Relaxed structures from a DFT study of these cases:
- cleavage on the (10-11) plane of Co (P63/mmc)
- the (10-11) surface of Co (P63/mmc); cut between atomic planes 1.56 Å apart

They can include metastable forms, forms that only their symmetry keeps from distorting, and reference structures, such as a clean host or a free molecule. Many lattices were held, and may come from another functional. Learned potentials proposed many of the starting structures, and made any amorphous part.

A slab (18 Co atoms, net moment 29.4 μB), relaxed in PBEsol with the first 4 atoms held:
18
Lattice="2.4573 0 0 1.2287 4.5034 0 0 0 29.1" pbc="T T F"
Co 1.229 1.064 13.439
Co 1.229 3.483 13.752
Co 2.457 2.07 15.315
Co 2.457 4.489 15.627
Co 2.457 4.017 6.447
Co 1.229 2.523 7.779
Co 2.457 0.489 8.147
Co 2.457 3.528 9.67
Co 1.229 1.46 10.029
Co 2.457 0.049 11.563
Co 2.457 2.473 11.878
Co 1.229 3.08 17.189
Co 2.457 1.001 17.504
Co 2.457 4.093 19.038
Co 1.229 2.025 19.397
Co 2.457 0.561 20.92
Co 2.457 3.03 21.288
Co 1.229 1.536 22.62

A slab (18 Co atoms, net moment 29.1 μB), relaxed in PBEsol with the first 6 atoms held:
18
Lattice="2.4573 0 0 1.2287 4.5034 0 0 0 27.8" pbc="T T F"
Co 1.228 1.064 11.877
Co 1.228 3.483 12.189
Co 2.457 2.069 13.752
Co 2.457 4.489 14.065
Co 1.228 3.075 15.627
Co 2.457 0.991 15.94
Co 1.235 2.548 6.297
Co 2.455 0.447 6.58
Co 2.458 3.558 8.125
Co 1.227 1.477 8.417
Co 2.458 0.055 10.006
Co 2.456 2.479 10.311
Co 2.458 4.079 17.505
Co 1.228 2 17.81
Co 2.458 0.578 19.399
Co 2.456 3 19.691
Co 1.231 1.608 21.236
Co 1.222 4.01 21.519
